Calculated properties

Compound  Space group  Case  Functional  Remark  Result
(100)-oriented YCo2BGe surface  I4mm  3.7 Å film  HSE12  -  calculated band gap Eg 0.0 eV
HfMoCN  P31m  W atom occupying a Mo lattice site (W_Mo) (3-fold site), 1 in 9  HISS  -  DOS near EF (about ±0.4 eV) 0.291 states/eV per atom
V5Ga2Si  Fmmm  neutral antisite Si on the Ga sublattice (Si_Ga), 32-atom cell, from the pure elements  r2SCAN+SOC  doubtful: it includes the strain energy of another functional's geometry  formation enthalpy -1.1 eV
Y3Pd2Zn  P-3m1  -  AM05  -  DOS near EF (about ±0.4 eV) 0.698 states/eV per atom